Simulation summary

With PBEsol, we obtain for the band of the scissor of SiH2 bonded to two Si (one mode per cell) at the reacting site before the step SiH2* → Si* + H2(g) (bridging the two atoms of one dimer (Si and Si)) on otherwise bare Si(001)-2×1 (2.4 nm² cell) (remark: not checked against measurements; rough, from few k-points) an infrared band strength per cell, summed over the two in-plane axes of 1.5 km/mol.